With r2SCAN, of the electrons alone, at long wavelengths, we obtain for Rb5CuAs2 [P63/mmc] a double refraction of 0.428 and a refractive index of 2.387.
With r2SCAN, of the electrons alone, at long wavelengths, we obtain for Pr$_3$HfAs$_2$F$_7$ [R3m] a double refraction of 1.096 and a refractive index of 2.850.
With HSEsol, of the electrons alone, at long wavelengths, we obtain for Cu2Hg3Ga2S2Cl6 [P-1] a double refraction of 0.451 and a refractive index of 1.938.
Calculations on Na$_2$CdSnS$_4$ [Pmn2$_1$] with r2SCAN, of the electrons alone, at long wavelengths yield a double refraction of 0.172 and a refractive index of 2.016.
With r2SCAN, of the electrons alone, at long wavelengths, we obtain for LiVO$_3$ [R3c] a double refraction of 0.287 and a refractive index of 2.337.
Calculations on Li$_5$Al$_3$B$_2$Te$_{10}$ [I$\bar{4}$2d] with B3LYP, of the electrons alone, at long wavelengths yield a double refraction of 0.071 and a refractive index of 2.420.
As measured, GeS2 (amorphous) has a refractive index of 2.2 (at 589 nm). Calculations on GeS$_2$ [P4$_2$/nmc] with r2SCAN, of the electrons alone, at long wavelengths yield a double refraction of 0.229 and a refractive index of 2.372.
With r2SCAN, of the electrons alone, at long wavelengths, we obtain for NaBa$_4$Al$_2$B$_8$O$_{18}$Cl$_3$ [P4$_2$nm] a double refraction of 0.021 and a refractive index of 1.662.